Simulation summary

Cl added to a threefold-coordinated C atom (bonded to three Si) near the interface of SiO₂ with the polar surfaces of 4H-SiC, interface 2 (SiO₂ on the carbon face, (000-1), of 4H-SiC), 0.9 Å into the 4H-SiC | DFT (r2SCAN) (remark: one site in one model; shallow levels aren't counted; a lower structure may be missing) | charge state of lowest formation energy for EF from Ev to Ec of 4H-SiC 0.00 e